DFT results

[r2SCAN] ScAgSn (P-6m2), (11-20) surface, 9.3 Å film: work function Φ = 4.33 eV
[r2SCAN] Zr2TiSi2 (P4/mbm), (100) surface plane, 10.2 Å thick film: work function Φ = 3.43 eV
[r²SCAN+SOC] Pd2Bi (Cmc2_1), (010) surface plane, 18.2 Å thick film: work function Φ = 4.34 eV
[PBEsol] L10 VPt, (110) surface plane, 13.2 Å thick film: work function Φ = 4.80 eV
[HSE06] Ti3Cu2O (P4_132), (001) surface plane, 10.0 Å thick film: work function Φ = 3.78 eV
[LDA] BaY2Ag3 (P4/mmm), (110) surface plane, 10.5 Å thick film: work function Φ = 2.31 eV
[HSE06] SrPd5Bi2, film, in (001) orientation,, thickness ≈ 12 Å, indices referred to the ordered cell, As substituted for the outermost Bi: work function Φ = 4.89 eV
[r2SCAN] Sc3AsTe2 (C2/c), (010) surface plane, 12.0 Å thick film: work function Φ = 3.40 eV
[PBEsol] LaCuAlSi2 (I-4m2), (100) surface plane, 8.1 Å thick film: work function Φ = 3.83 eV
[vdW-DF3-opt2] TaSn2Se6, free-standing 2D crystal: work function Φ = 5.48 eV
[r2SCAN] Ba3CaMg (Cmcm), (001) surface plane, 9.3 Å thick film: work function Φ = 2.49 eV
[PBEsol] Sc7Ge2Te2 (Imm2), (010) surface plane, 6.9 Å thick film: work function Φ = 3.97 eV
[HSE06] SrY3In2 (Pmc21), (110) surface, 9.3 Å film: work function Φ = 3.35 eV
[r2SCAN] MgTi5 (P-6m2), (11-20) surface plane, 4.4 Å thick film: work function Φ = 3.30 eV
[MS-PBEl] Pd3In (P6_3/mmc), (0001) surface plane, 6.8 Å thick film: work function Φ = 4.67 eV
[LDA] Ge5Te6 (C2/m), (110) surface, 17.5 Å film (remark: doubtful: the cells may differ in a second way, such as a distortion that only some of them made, so their differences needn't come from the stated change): work function Φ = 5.05 eV
[BEEF-vdW] Cu2In (Cmcm), (001) surface plane, 4.3 Å thick film: work function Φ = 4.57 eV
[PBEsol] Ta2NiAl3 (P6_3/mmc), (10-10) surface plane, 13.2 Å thick film: work function Φ = 4.24 eV
[MS-PBEl] Mg3PdAl3Ge2 (P-62m), (10-10) surface, 11.7 Å film: work function Φ = 3.73 eV
[optB88-vdW] ScHf5C6 (C2/m), (010) surface, 4.9 Å film: work function Φ = 3.69 eV
[HSE03] Nb2W (I4/mmm), (001) surface plane, 14.6 Å thick film: work function Φ = 3.88 eV
[N12] CaPt3Si (I4mm), (100) surface, 6.0 Å film: work function Φ = 3.84 eV
[rMS-RPBEl] In6P2As3Sb (P2/m), (110) surface plane, 6.9 Å thick film: work function Φ = 4.38 eV
[LDA] Mn2Ga2Se5 (P-3m1), sheet, 1 layer (remark: not the ground state): work function Φ = 4.09 eV